Simulation summary

1. Bi2Ti2CaO [P4/mmm]: r²SCAN shortest Ti–O bond length 2.03 Å, shortest Ti–Bi bond length 2.97 Å, shortest Ca–Bi bond length 3.44 Å
2. In2Ag4Y3 [C2/m]: r²SCAN nearest-neighbour Ag–Ag distance 2.75 Å, shortest Ag–In bond length 2.75 Å, shortest Y–Ag bond length 3.09 Å
3. SnCrCsSe4 [Pm]: r2SCAN+rVV10 shortest Cr–Se bond length 2.55 Å, shortest Sn–Se bond length 2.66 Å, shortest Cs–Se bond length 3.55 Å
4. ZrZnGa2 [P4/mmm]: r²SCAN shortest Zn–Ga bond length 2.85 Å, shortest Zr–Ga bond length 2.85 Å